DFT results

According to DFT (PBEsol), the perovskite phase of AgNbO3 (stress-free, space group P21/c, pseudocubic axes a ≤ b ≤ c) has a cell parameter a of 3.898 Å, a b of 3.898 Å, a c of 3.955 Å and a unit-cell volume per formula unit (V/Z) of 60.05 Å3.
At the r2SCAN-D4//ωB97X-D3(BJ) level, the product complex of the gas-phase protolysis Mo(CH2CHCH2)Cp(CO)2 + HI → MoCpI(CO)2 + CH3CHCH2 (singlet) (remark: not checked against measurements) shows an enthalpy at 298 K with respect to the infinitely separated reactants of -84.3 kJ mol⁻¹.